Q: What does PBEsol ΔSCF on r2SCAN+rVV10 geometries give for a Cl atom (in Cl3Ge; bonded to Ge; one of 3 alike) of reacted GeCl4 (split into Cl3Ge (on O) and Cl (on Hf)) on a-HfO₂ functionalized with OH at 6.7 groups/nm² (coverage 0.84 per nm²) (remark: its lab check passed, but had no case like this; one small patch, and a learned potential made the glass; other products may be lower)?
A: The Cl 2p3/2 core ionization energy (relative to the vacuum level of the surface with no adsorbate, calibrated using one experimental peak) is 204.62 eV.